ordered Ge0.25Si0.75 [#115], substitutional Ag on the Ge site (Ag_Ge), ordered alloy, under the most favorable growth conditions for the defect, Δμ_Ag = 0 eV and Δμ_Ge = 0 eV relative to the elemental phases by r2SCAN with HSE06 band edges (remark: the defect may not keep this charge in a larger cell; not checked against measurements) -> defect formation energy at the valence band maximum (q = -2) 4.66 eV
hafnon (HfSiO4), substitutional Mo on the Si site (Mo_Si), under the most favourable growth conditions for the dopant, Δμ_Mo = -2.09 eV and Δμ_Si = -5.05 eV relative to the elemental phases by r2SCAN with HSE06 band edges (remark: an unsure finite-size correction; not checked against measurements) -> defect formation energy at the valence band maximum (q = -4) 27.18 eV
ordered Hf0.5Zr0.5O2 [#4], substitutional As on the O site (As_O), chemically ordered alloy, host site 2a with 2 Zr/1 Hf/1 O coordination, d_avg = 2.21 Å, Δμ = 0 relative to the pure elements by HSE06 (remark: not checked against measurements) -> defect formation energy at the valence band maximum (q = -1) 12.56 eV
β-Si3N4 [#176], substitutional In on the Si site (In_Si), under the most favourable growth conditions for the dopant, Δμ_In = 0 eV and Δμ_Si = -1.6 eV relative to the elemental phases by r2SCAN with HSE06 band edges (remark: not converged with the cell's size; not checked against measurements) -> defect formation energy at the valence band maximum (q = -1) 5.28 eV, defect formation energy at the valence band maximum (q = -2) 11.50 eV, midgap formation energy 2.39 eV
c-BN, substitutional Mg on the B site (Mg_B), under the most favourable growth conditions for the dopant, Δμ_Mg = -0.85 eV and Δμ_B = -1.6 eV relative to the elemental phases by r2SCAN with HSE06 band edges (remark: not converged with the cell's size; not checked against measurements) -> defect formation energy at the valence band maximum (q = +1) 5.53 eV, defect formation energy at the valence band maximum (q = -1) 7.37 eV, midgap formation energy 4.47 eV
Si2ON2 [#36], H in an interstitial position (H_i), under the most favourable growth conditions for the dopant, Δμ_H = -0.71 eV relative to the elemental phase by r2SCAN with HSE06 band edges (remark: a lower state may be missing; not checked against measurements) -> defect formation energy at the valence band maximum (q = +1) -1.17 eV, defect formation energy at the valence band maximum (q = 0) 3.10 eV, defect formation energy at the valence band maximum (q = -1) 6.45 eV, midgap formation energy 2.14 eV
zinc-blende BP [#216], Ti in an interstitial position (Ti_i), under the most favourable growth conditions for the dopant, Δμ_Ti = -2.24 eV relative to the elemental phase by r2SCAN with HSE06 band edges (remark: a lower state may be missing; an unsure finite-size correction; not checked against measurements) -> defect formation energy at the valence band maximum (q = +3) 5.52 eV
2H-WS2 [#194], substitutional Rh on the W site (Rh_W), under the most favourable growth conditions for the dopant, Δμ_Rh = -1.17 eV and Δμ_W = -2.15 eV relative to the elemental phases by r2SCAN+rVV10 with HSE06 band edges (remark: not checked against measurements) -> defect formation energy at the valence band maximum (q = +1) 2.63 eV, defect formation energy at the valence band maximum (q = 0) 2.82 eV, defect formation energy at the valence band maximum (q = -1) 3.61 eV, midgap formation energy 2.82 eV
low quartz (SiO2), substitutional Sb on the Si site (Sb_Si), under the most favourable growth conditions for the dopant, Δμ_Sb = -0.57 eV and Δμ_Si = -5.13 eV relative to the elemental phases by r2SCAN with HSE06 band edges (remark: not converged with the cell's size; not checked against measurements) -> defect formation energy at the valence band maximum (q = +1) -1.04 eV, defect formation energy at the valence band maximum (q = 0) 2.44 eV, defect formation energy at the valence band maximum (q = -1) 6.49 eV, defect formation energy at the valence band maximum (q = -2) 14.91 eV, midgap formation energy 2.44 eV
monoclinic As2Se3, F in an interstitial position (F_i), μi = μi(pure element) for every species by HSE06 (remark: a lower state may be missing; the guest may have taken a host atom's site; not checked against measurements) -> defect formation energy at the valence band maximum (q = +3) -2.29 eV
Cu2O [#224], substitutional Si on the O site (Si_O), under the most favourable growth conditions for the dopant, Δμ_Si = -5.92 eV and Δμ_O = -1.57 eV relative to the elemental phases by r2SCAN with HSE06 band edges (remark: not checked against measurements) -> defect formation energy at the valence band maximum (q = +2) 7.11 eV, defect formation energy at the valence band maximum (q = +1) 7.33 eV, defect formation energy at the valence band maximum (q = 0) 7.96 eV, defect formation energy at the valence band maximum (q = -1) 9.51 eV, defect formation energy at the valence band maximum (q = -2) 11.30 eV, midgap formation energy 7.96 eV
trigonal Te, Ge on a lattice site (Ge_Te), under the most favourable growth conditions for the dopant, Δμ_Ge = -0.13 eV and Δμ_Te = 0 eV relative to the elemental phases by r2SCAN+rVV10 with HSE06 band edges + a hydrogenic model with r2SCAN's band mass (remark: an unsure finite-size correction; not checked against measurements) -> defect formation energy at the valence band maximum (q = -1) 1.37 eV